[derived from the filling of voids (a learned potential's choice of filling)] Li2Ti3O6 (space group C2/m), element: Li: Li insertion capacity = 103 mAh/g